Simulation summary

r2SCAN+rVV10, for the best-conducting or the mean polarisation run on In4Se2S3 [C2/m] finished: energy of the first plasmon for the polarisation of highest conductivity or averaged over polarisations = 1.71 eV